Q: What does DFT (PBE) give for the (10-10) surface of wurtzite AlN in P63mc (10.8 Å film)?
A: The electron affinity is 2.92 eV.
As measured, AlN (wurtzite, P63mc) has an electron affinity of 1.9 eV (298 K).

Task: estimate the RPBE result for a (100)-oriented ordered Ga₀.₂Al₀.₈As surface in Imm2 (8.1 Å film) (remark: doubtful: the k-points may have missed a band edge, or a crossing of bands).
Answer: electron affinity 3.84 eV